Calculated properties

1. Pt5SSe5Te4 (P3m1): PBE+D3(BJ) unit-cell edge length a 3.876 Å, c-axis length 24.27 Å, density 10.06 g/cm3, mean nearest-neighbor separation 2.579 Å